Calculated properties

MS-B86bl run on Nb₃S in No. 223 finished: average DOS within approximately ±0.2 eV of the Fermi level = 0.514 states/eV per atom
MACE-MPA-0 (machine-learned potential) run on Ba₄Co in No. 43 finished: E_f = 0.20 eV atom⁻¹